Within MACE-MPA-0 (machine-learned potential), Ga3AsSb2 (Imm2) (+1.8% shear strain between [010] and [001]) is found to have an energy relative to the unstrained cell of 1.056 meV/atom and a shear stress of 0.678 GPa.
CuSn3O4 (P4mm) (+3% biaxial strain in the (100) plane) was studied in DFT-LDA (remark: doubtful), where its energy relative to the unstrained cell equals 6.455 meV/atom.
tetragonal molybdenum monoboride (No. 141) ((110)-plane biaxial strain: -3.6%, cell clamped out of plane) was studied in PET-OMAD-S (machine-learned potential), where its energy relative to the unstrained cell equals 64.52 meV/atom and its mean in-plane stress, positive in tension equals -31.54 GPa.
HfZrTi2Nb2N6 (P3m1) (+2.4% biaxial strain in the (0001) plane) was studied in DFT (PBEsol) (remark: doubtful), where its energy relative to the unstrained cell equals 15.97 meV/atom.
ZrRuN2 (R-3m) (+3.6% shear strain between [0001] and [1-100]) was studied in WC, where its energy relative to the unstrained cell equals 9.006 meV/atom and its shear stress equals 7.721 GPa.
monoclinic Ge4Si3C (No. 8) ((001) biaxial strain, ε = -3.6%) was studied in PET-MAD-S 1.6 (machine-learned potential), where its energy relative to the unstrained cell equals 28.54 meV/atom and its mean in-plane stress, positive in tension equals -7.093 GPa.
orthorhombic ordered Mg0.5Zn0.5O (No. 26) (+1.5% [001]/[100] shear strain) was studied in DFT (PBEsol), where its energy relative to the unstrained cell equals 0.356 meV/atom and its shear stress equals 0.638 GPa.
Within bond-order (force field), zinc-blende GaAs (F-43m) (+1.5% shear strain between [110] and [001]) is found to have an energy relative to the unstrained cell of 0.764 meV/atom and a shear stress of 0.720 GPa.